Simulation summary

Crystal; Space group; Case; Functional; Remark; net spin magnetization summed over all N sites [electrons]; net spin magnetization summed over all Si sites [electrons]; net spin magnetization summed over all Ti sites [electrons]
β-silicon nitride; P63/m, No. 176; interstitial titanium atom, charge state 0, S = 1, approximately Ci symmetry; HSE; this charge is never the stable one; 0.27; 0.11; 1.62